Calculated properties

DFT-r2SCAN gives In2WN2 in P-6 a volume of 16.4 Å³/atom.
DFT-r2SCAN gives the Mg-Ti-Au compound MgTi2Au in #4 a density of 7.43 g/cm³, an energy above competing phases of 70 meV/atom, a cohesive energy of 3.96 eV/atom and a states at Fermi level of 0.67 per eV per atom.
r2SCAN+rVV10 gives AgAuBr3 in C2/m a net magnetic moment of 0.00 μB/atom.
DFT-r2SCAN gives the vanadium gold germanide V2AuGe in #2 a formation energy of -0.28 eV/atom.
DFT-HSE06 predicts that Te2Br in C2/m has a calculated band gap of 1.06 eV. When Te2Br (phase not stated) is measured, the optical gap is 0.6 eV (powder, diffuse reflectance).
DFT-r2SCAN predicts that the strontium cobalt palladium phosphide SrCoPdP2 in #67 has a largest atomic moment of 1.14 μB, a magnetisation of 0.18 T, a size of the spin polarisation at Fermi level of 12 % and a lead of parallel spins over the best other order of 5.5 meV per magnetic atom.
DFT-r2SCAN predicts that SrTiInSi2 in Pmn21 has a volume of 24.2 Å³/atom.
DFT-r2SCAN predicts that the titanium manganese nickel antimonide TiMn7Ni8Sb8 in #216 has a density of 7.58 g/cm³, an energy above competing phases of 2 meV/atom, a cohesive energy of 3.95 eV/atom and a states at Fermi level of 0.30 per eV per atom.
r2SCANh predicts that Li3Tc4ON7 in #36 (without spin polarization) has a volume of 9.6 Å³/atom.
DFT-r2SCAN gives NaAgSiF6 in #18 a formation energy of -2.90 eV/atom.
r2SCAN+rVV10 predicts that Pb5Se4Cl2 in #12 has a bulk modulus of 27 GPa.
r2SCAN+U+rVV10 predicts that Co2B6O9F3(NO3) in P3 has a bulk modulus of 76 GPa.
r2SCAN+rVV10 gives the iron cobalt tin arsenide FeCo2Sn3As4 in #15 (without spin polarization) a formation energy of -0.10 eV/atom.
r2SCAN+rVV10 predicts that BeSO4 in I-4 has a calculated band gap of 7.86 eV.
DFT-r2SCAN gives the cesium strontium iodide CsSrI3 in #62 a volume of 50.5 Å³/atom.
DFT-r2SCAN gives the manganese iron nickel boride Mn2FeNiB4 in #51 (remark: the magnetic order is undecided) a net magnetic moment of 0.85 μB/atom.